Simulation summary

r²SCAN gives a neutral B interstitial defect (Bᵢ) in Pd₃Sc₂Zr [No. 123] (24-atom cell) an electronic density of states near the Fermi level (within about 0.4 eV) of 0.647 states/eV per atom.
HSE06 gives Ge₄HfPd₂Zr [No. 99] a volume per atom of 17.1 Å3/atom.
PBEsol predicts that the (001) surface of Cr2As [P4/nmm] (12.4 Å film) has an average nearest-neighbor distance ⟨dNN⟩ of 2.447 Å, a film thickness (nucleus to nucleus) of 10.08 Å and a shortest interatomic distance of 2.392 Å.
SevenNet-0 (machine-learned potential) predicts that Ge substituting for Si (4-fold site) in La2Pt4InSi3 [C222] (1 in 9) has a substitution energy E_sub of 0.02 eV.